First-principles data

| crystal | symmetry | system | theory | result |
|---|---|---|---|---|
| GaSe₂ | P1 | ε_[100] = +0.8%, uniaxial | PET-OMat-S (machine-learned potential) | cell volume per atom 27.5 A^3/atom |
| CaCdOS | P6₃mc | ε_[0001] = +0.5%, uniaxial | DFT-PBEsol | electron band mass 0.25 m0 |
| Ni6Al5Si | Cmmm | - | DFT-HSE06 | electronic DOS in a window of about ±0.4 eV centered on the Fermi energy 0.266 states/eV per atom |
| ScIn₃S₆ | R3̄ | - | SCAN+rVV10 | calculated lowest direct band-gap energy E_dir 1.686 eV |
| Ga2Al4P5As | Cm | +3% biaxial strain in the (001) plane | DFT-r2SCAN | m_h* (harmonic average over directions) 0.305 m0; energy relative to the unstrained structure 17.87 meV atom⁻¹; mean biaxial stress (tension positive) 4.511 GPa |
| PdAuBi2 | P-3m1 | at 2 GPa | DFT-PBEsol | θ_D from elastic constants 164.5 K |
| YTaO₄ | Cmc2₁ | - | DFT-r2SCAN | m_h* (harmonic average over directions) 2.112 m0 |
| SnNiIn₂ | P3m1 | - | PET-OMat-S (machine-learned potential) | G_Hill 3.05 GPa; E_Hill 8.94 GPa; elastic stiffness constant C11 40.31 GPa; elastic stiffness constant C12 38.41 GPa; elastic stiffness constant C13 43.24 GPa; elastic stiffness constant C33 76.12 GPa |